First-principles data

Calculations on wurtzite ZnO with Li on 25% of the cation sites and Ga on 25% of the cation sites (stress-free, one quasi-random Zn24Li12Ga12O48 cell, single domain) with HSE06 (remark: not checked against measurements) yield an elastic constant C11 of 168 GPa, an elastic constant C12 of 79 GPa, an elastic constant C13 of 70 GPa, an elastic constant C33 of 173 GPa and an elastic constant C44 of 43 GPa.

Calculations on wurtzite Al0.75Sc0.25N with O on 6.25% of the anion sites and compensating vacancies on 2.08% of the cation sites ((0001) film at -2% biaxial strain, one quasi-random Al35Sc12N45O3 cell, single domain) with r2SCAN (remark: not checked against measurements) yield an elastic constant C11 of 338 GPa, an elastic constant C12 of 161 GPa, an elastic constant C13 of 123 GPa, an elastic constant C33 of 301 GPa and an elastic constant C44 of 88 GPa.

With r2SCAN+rVV10, we obtain for polar orthorhombic (Pca21) ZrO2 with Ti on 9.38% of the cation sites (stress-free, one quasi-random Zr29Ti3O64 cell, single domain, axis 1 the long one and 3 along the polarization as counted from fluorite) (remark: not checked against measurements) an elastic constant C11 of 271 GPa, an elastic constant C22 of 360 GPa, an elastic constant C33 of 354 GPa, an elastic constant C23 of 104 GPa, an elastic constant C13 of 59 GPa and an elastic constant C12 of 91 GPa.

Calculations on In,Ta-codoped polar orthorhombic HfO2 (Pca2₁) with 12.5% In and 12.5% Ta on the cation sites (zero stress, single Hf24In4Ta4O64 SQS, single domain, axis 1 ∥ long axis, axis 3 ∥ P (fluorite reference)) with r2SCAN (remark: not checked against measurements) yield an elastic constant C11 of 315 GPa, an elastic constant C22 of 394 GPa, an elastic constant C33 of 386 GPa, an elastic constant C23 of 128 GPa, an elastic constant C13 of 86 GPa and an elastic constant C12 of 124 GPa.